* TiB₂ (P6/mmm, No. 191), oxygen trapped by the boron vacancy, O coordinated by 1 B: DFT (r2SCAN) shortest oxygen-boron distance 1.39 Å, off-center displacement of O from the vacancy at the nearest ideal B site 0.64 Å